Simulation summary

| compound | space group | case | theory | isotropic part of the nitrogen-14 hyperfine tensor [MHz] | axial part b of the ¹⁴N hyperfine interaction (A∥ = a_iso + 2b) [MHz] | ¹⁴N nuclear quadrupole coupling constant [MHz] | spin density integrated over the atom's Voronoi cell [electrons] |
|---|---|---|---|---|---|---|---|
| wurtzite aluminium nitride | P6_3mc, hexagonal | vacancy on the Al sublattice (VAl), charge -1, spin 1, about Cs symmetry, nucleus: N with 4 Al at 1.89 to 1.93 Å, 2.88 Å from the atom with the most spin, mean of 3 alike | DD-PBE0 on HSE06 geometries | 1.93 | 1.04 | 0.12 | 0.035 |